Calculated properties

1. rutile GeO₂, Os atom occupying a Ge lattice site, charge 0, spin 1, about D2h symmetry, nucleus: O with 3 Ge at 1.86 to 1.93 Å, 3.47 Å from the atom with the most spin, mean of 4 alike: r2SCAN on HSE06 geometries (remark: in a test radical the isotropic part was over 25% off the all-electron value) a_iso(¹⁷O) -1.68 MHz, ¹⁷O dipolar hyperfine coupling T (A∥ = a_iso + 2T) -0.29 MHz
2. rutile SnO₂, Ca atom occupying a Sn lattice site, charge 0, spin 1, about C2v symmetry, nucleus: O with 2 Sn at 2.13 to 2.14 Å and 1 Ca at 2.38 Å, with the most spin, mean of 2 alike: DD-PBE0 on HSE06 geometries a_iso(¹⁷O) -24.6 MHz, ¹⁷O dipolar hyperfine coupling T (A∥ = a_iso + 2T) -65.9 MHz, ¹⁷O nuclear quadrupole coupling e²Qq/h -14.3 MHz, spin density integrated over the atom's Voronoi cell 0.904 electrons
3. alpha-quartz SiO2 (P3221), Hf on Si's site next to N on O's site, charge +2, spin 1/2, about C1 symmetry, nucleus: O with 1 N at 1.32 Å and 1 Si at 1.74 Å, 1.32 Å from the atom with the most spin: HSE06 a_iso(¹⁷O) -33.5 MHz, ¹⁷O dipolar hyperfine coupling T (A∥ = a_iso + 2T) -52.9 MHz, ¹⁷O nuclear quadrupole coupling e²Qq/h -12.7 MHz, asymmetry parameter η 0.58, spin density integrated over the atom's Voronoi cell 0.289 electrons, integrated s spin density inside the atomic PAW sphere 0.006 electrons
4. baddeleyite (ZrO₂), defect pair of a Hf atom occupying a Zr lattice site and a N atom occupying an O lattice site, charge 0, spin 1/2, on the O site with 3 Zr at a mean 2.09 Å, about C1 symmetry, nucleus: O with 3 Zr at 2.17 to 2.27 Å and 1 Hf at 2.24 Å, 2.96 Å from the atom with the most spin: HSE06 (remark: this charge is never the stable one) a_iso(¹⁷O) -5.05 MHz, ¹⁷O dipolar hyperfine coupling T (A∥ = a_iso + 2T) -2.37 MHz, ¹⁷O nuclear quadrupole coupling e²Qq/h -0.84 MHz, asymmetry parameter η 0.81, spin density integrated over the atom's Voronoi cell 0.014 electrons, integrated s spin density inside the atomic PAW sphere 0.001 electrons
5. HfZrO4 (Pc), Sc on Hf's site next to Y on Hf's site, polar orthorhombic phase, Hf and Zr in alternate (001) planes, charge -1, spin 1/2, about C1 symmetry, nucleus: O with 1 Sc at 2.05 Å, 1 Zr at 2.14 Å, 1 O at 2.33 Å and 1 Y at 2.43 Å, with the most spin: r2SCAN on HSE06 geometries (remark: this charge is never the stable one; in a test radical the isotropic part was over 25% off the all-electron value) a_iso(¹⁷O) -73.6 MHz, ¹⁷O dipolar hyperfine coupling T (A∥ = a_iso + 2T) -78.7 MHz
6. theta-Al₂O₃, defect pair of a Ga atom occupying an Al lattice site and the Al vacancy, charge -2, spin 1/2, on the Al site with 4 O at a mean 1.77 Å and the Al site with 4 O at a mean 1.77 Å, about C1 symmetry, nucleus: O with 4 Al at 1.80 to 2.04 Å, 2.6 Å from the atom with the most spin: HSE06 a_iso(¹⁷O) -7.43 MHz, ¹⁷O dipolar hyperfine coupling T (A∥ = a_iso + 2T) -5.95 MHz, ¹⁷O nuclear quadrupole coupling e²Qq/h -0.95 MHz, asymmetry parameter η 0.56, spin density integrated over the atom's Voronoi cell 0.031 electrons, integrated s spin density inside the atomic PAW sphere 0.001 electrons
7. rock-salt MgO, Hf atom occupying a Mg lattice site, charge 0, spin 1, about C2h symmetry, nucleus: O with 5 Mg at 2.02 to 2.18 Å and 1 Hf at 2.22 Å, 2.22 Å from the atom with the most spin, mean of 2 alike: DD-PBE0 on HSE06 geometries a_iso(¹⁷O) -6.64 MHz, ¹⁷O dipolar hyperfine coupling T (A∥ = a_iso + 2T) 2.61 MHz, ¹⁷O nuclear quadrupole coupling e²Qq/h 0.51 MHz, spin density integrated over the atom's Voronoi cell 0.094 electrons
8. anatase (TiO₂), defect pair of an Y atom occupying a Ti lattice site and an Y atom occupying a Ti lattice site, charge -1, spin 1/2, about C1 symmetry, nucleus: O with 3 Ti at 1.91 to 2.01 Å, 2.59 Å from the atom with the most spin: DD-PBE0 on HSE06 geometries a_iso(¹⁷O) -12.9 MHz, ¹⁷O dipolar hyperfine coupling T (A∥ = a_iso + 2T) -9.67 MHz, ¹⁷O nuclear quadrupole coupling e²Qq/h 1.24 MHz, spin density integrated over the atom's Voronoi cell 0.056 electrons
9. tetragonal SrTiO3 (I4/mcm), Na on Sr's site next to Na on Sr's site, charge -1, spin 1/2, about C1 symmetry, nucleus: O with 2 Ti at 1.89 to 2.08 Å and 2 Sr at 2.63 to 2.73 Å, 2.65 Å from the atom with the most spin, mean of 2 alike: DD-PBE0 on HSE06 geometries (remark: this charge is never the stable one; some of the distortion may be the host's own) a_iso(¹⁷O) -9.94 MHz, ¹⁷O dipolar hyperfine coupling T (A∥ = a_iso + 2T) -15.7 MHz, ¹⁷O nuclear quadrupole coupling e²Qq/h -1.99 MHz, spin density integrated over the atom's Voronoi cell 0.095 electrons
10. HfO2 (Pca21), Sc on Hf's site next to Ti on Hf's site, charge 0, spin 1/2, about C1 symmetry, nucleus: O with 3 Hf at 2.02 to 2.20 Å, 2.59 Å from the atom with the most spin: DD-PBE0 on HSE06 geometries (remark: a lower, rearranged state exists; the electron may be partly the host's own) a_iso(¹⁷O) -11.8 MHz, ¹⁷O dipolar hyperfine coupling T (A∥ = a_iso + 2T) -12.5 MHz, ¹⁷O nuclear quadrupole coupling e²Qq/h 1.97 MHz, spin density integrated over the atom's Voronoi cell 0.071 electrons
11. zincite (ZnO), defect pair of a N atom occupying an O lattice site and a Na atom occupying a Zn lattice site, charge +2, spin 1, about C1 symmetry, nucleus: O with 4 Zn at 1.93 to 1.98 Å, 3.15 Å from the atom with the most spin: HSE06 a_iso(¹⁷O) -3.70 MHz, ¹⁷O dipolar hyperfine coupling T (A∥ = a_iso + 2T) -1.47 MHz, ¹⁷O nuclear quadrupole coupling e²Qq/h -0.52 MHz, asymmetry parameter η 0.11, spin density integrated over the atom's Voronoi cell 0.015 electrons, integrated s spin density inside the atomic PAW sphere 0.001 electrons
12. hafnon (HfSiO₄), defect pair of an Y atom occupying a Hf lattice site and an interstitial H atom, charge +1, spin 1/2, about C1 symmetry, nucleus: O with 1 Si at 1.60 Å and 2 Hf at 2.12 to 2.26 Å, 2.63 Å from the atom with the most spin: DD-PBE0 on HSE06 geometries a_iso(¹⁷O) -1.50 MHz, ¹⁷O dipolar hyperfine coupling T (A∥ = a_iso + 2T) -6.14 MHz, spin density integrated over the atom's Voronoi cell 0.033 electrons
13. β-Ga₂O₃, defect pair of a Ca atom occupying a Ga lattice site and a F atom occupying an O lattice site, charge +1, spin 1/2, on the O site with 3 Ga at a mean 1.91 Å and the Ga site with 6 O at a mean 2.00 Å, about C1 symmetry, nucleus: O with 3 Ga at 1.86 to 1.95 Å, 2.78 Å from the atom with the most spin: DD-PBE0 on HSE06 geometries a_iso(¹⁷O) -7.21 MHz, ¹⁷O dipolar hyperfine coupling T (A∥ = a_iso + 2T) -6.63 MHz, ¹⁷O nuclear quadrupole coupling e²Qq/h 6.72 MHz, spin density integrated over the atom's Voronoi cell 0.035 electrons
14. hexagonal La₂O₃ (P-3m1, No. 164), defect pair of a N atom occupying an O lattice site and an interstitial H atom, charge +1, spin 1/2, on the O site with 6 La at a mean 2.73 Å, about C1 symmetry, nucleus: O with 4 La at 2.39 to 2.49 Å and 1 H at 2.41 Å, 3.02 Å from the atom with the most spin: DD-PBE0 on HSE06 geometries (remark: this charge is never the stable one) a_iso(¹⁷O) -4.37 MHz, ¹⁷O dipolar hyperfine coupling T (A∥ = a_iso + 2T) -5.18 MHz, ¹⁷O nuclear quadrupole coupling e²Qq/h -1.04 MHz, spin density integrated over the atom's Voronoi cell 0.029 electrons